- amorphous Al2O3 surface with F at an areal density of 7.2 atoms/nm², surface Al atom (bonded to F and 4 O, and to Br of the adsorbate; 1.8 Å below the adsorbate-free surface's top heavy atom) beside intact adsorbed HBr, adsorbed at a surface density of 0.90 × 10¹⁴ per cm²: PBEsol ΔSCF on r2SCAN+rVV10 geometries (remark: its lab check passed, but had no case like this; one small patch, and a learned potential made the glass; the surface is metastable, as it has a lower form; its calibration, in a metal, may not carry over; a bond of the surface opens) binding energy Eb of the aluminum 2p3/2 level with respect to the vacuum level of the surface without adsorbates (calibrated to one measured line) 81.51 eV